Computed values

When ZnAlAsS (space group R3m) ((10-10) plane strained biaxially by +3%) is calculated with DFT-PBEsol (remark: without LO-TO splitting), the highest zone-center phonon is 378 cm⁻¹.

When HfZrNi4B4 (space group Cmmm) (+2.4% shear strain between [001] and [010]) is calculated with DFT-PBEsol (remark: without LO-TO splitting), the highest zone-center phonon is 707 cm⁻¹.

We ran DFT-PBEsol on CrLi<sub>8</sub> (space group I4/mmm) (cell parameters taken from CrAu<sub>8</sub>) (remark: without LO-TO splitting) and found that its highest zone-center phonon is 383 cm⁻¹.

When quaternary Heusler MnCoNiSn (space group F-43m) is calculated with DFT-HSE06 (remark: without LO-TO splitting), the highest zone-center phonon is 231 cm⁻¹.

We ran DFT-r2SCAN on SrNi (space group P6<sub>3</sub>/mmc) (cell parameters taken from BaNi) (remark: without LO-TO splitting) and found that its highest zone-center phonon is 262 cm⁻¹.

We ran DFT-r2SCAN on RhCuTe<sub>4</sub> (space group P2/m) (remark: without LO-TO splitting) and found that its highest zone-center phonon is 225 cm⁻¹.

When NbSnSSe<sub>3</sub> (space group P3m1) is calculated with r2SCAN+D3(BJ) (remark: without LO-TO splitting), the highest zone-center phonon is 339 cm⁻¹.

When In2PAs (space group P3m1) (-1.2% biaxial strain in the (0001) plane) is calculated with GFN1-xTB (tight binding) (remark: without LO-TO splitting), the highest zone-center phonon is 347 cm⁻¹.

We ran DFT-r2SCAN on HgRhNiIn (space group F-43m) (on the lattice of MgRhNiIn) (remark: without LO-TO splitting) and found that its highest zone-center phonon is 204 cm⁻¹.

We ran DFT-PBEsol on Sc3MnIn2 (space group P4/mmm) (remark: without LO-TO splitting) and found that its highest zone-center phonon is 256 cm⁻¹.

We ran DFT-r2SCAN on BaCu<sub>2</sub>O<sub>2</sub> (space group I4<sub>1</sub>/amd) (P = 6 GPa) (remark: without LO-TO splitting) and found that its highest zone-center phonon is 630 cm⁻¹.